Calculated properties

| crystal | symmetry | system | theory | direction-averaged surface stress (tensile positive) [N/m] |
|---|---|---|---|---|
| C15H12CoN6O3 | P-1, #2 | (100) surface plane, terminated by N (out of CNH2), with N, C (out of C3NH), C, C, 2 C, H, C2NH (out of C3NH), C, C, NH, CH2 (out of CNH2) and H beneath | r²SCAN+rVV10 | -0.1 |
| Ba2Cu2HfSe5 | C2/m, #12 | (10-1) surface plane, Cu-terminated, with Se beneath | r²SCAN+rVV10 | 0.2 |
| cubic Laves phase SrRh2 | - | (100) surface plane, terminated by a half-occupied layer of Rh, with Sr beneath | r²SCAN | 1.7 |
| ScAlGe | Cmcm, #63 | (001) surface plane, terminated by a half-occupied layer of Al, with ScGe beneath | r²SCAN | 1.6 |